Computed values

Within HSE06 + spin-orbit coupling, valence-band holes in barium yttrium gallium sulfide Ba2YGaS5 (P-1, no. 2) is found to have a thermoelectric power (TEP) at 600 K with doping of 1e+18 per cubic centimetre of 612 μV/K, a thermoelectric power (TEP) at 600 K with doping of 1e+19 per cubic centimetre of 415 μV/K, a thermoelectric power (TEP) at 600 K with doping of 1e+20 per cubic centimetre of 227 μV/K and a thermoelectric power (TEP) at 600 K with doping of 1e+21 per cubic centimetre of 85 μV/K.